First-principles data

Bis(ethylcyclopentadienyl)ruthenium adsorbed on a full inhibitor layer of phenylphosphonic acid (bound by PhPO3H2 → PC6H6O3* + ½ H2; 1.9 per nm²) on clean ruthenium (0001) surface (1.57 nm² cell) was studied in r2SCAN+rVV10, where its closest approach of the molecule's Ru to any inhibitor H atom equals 2.49 angstrom, its z-position of the precursor Ru relative to the top heavy atom of the undisturbed layer equals 2.1 angstrom and its net charge of the adsorbed molecule by Bader charge analysis equals 0.13 e.